BaSSe2 (space group No. 113), -3% uniaxial strain along [100], other dimensions held by PET-OMat-S (machine-learned potential) => lowest optical-branch frequency at the BZ center (negative for an imaginary mode) 58.20 cm⁻¹
O4SiTi (space group No. 88) by r2SCAN => V/N 8.9 Å³/atom
T′-phase CuLa2O4, +2% biaxial strain in the (001) plane, other dimensions held by LDA => DOS near E_F (about ±0.2 eV) 0.234 states/eV per atom
B2NP (space group No. 122) by PBEsol (remark: without LO-TO splitting) => highest-frequency Γ mode without LO–TO splitting 924 cm⁻¹